When a nanosheet of rhodium tribromide (RhBr₃) (C2/m) (4 layers) is calculated with HISS, the electron effective mass m* is 2.23 m₀. When LaYSc2O8 (Cm) is calculated with r²SCAN, the electron effective mass m* is 1.88 m₀. When EuTiO₃Cl (C2/m) is calculated with r²SCAN, the cell volume per atom is 15 Å3/atom. We ran r2SCAN+D3(BJ)-ATM on ordered Mg₀.₅Cd₁.₅SnO₄ (Pm) and found that its electron effective mass m* is 0.22 m₀.